We ran PBEsol+DMFT on CuCr₅Se₈ (space group F4̄3m, no. 216) (biaxial ε∥ = -1.2%, (001) plane) and found that its largest long-lived d-shell local moment in the paramagnetic state is 3.901 μ_B and its maximum instantaneous local moment of a d shell is 4.057 μ_B.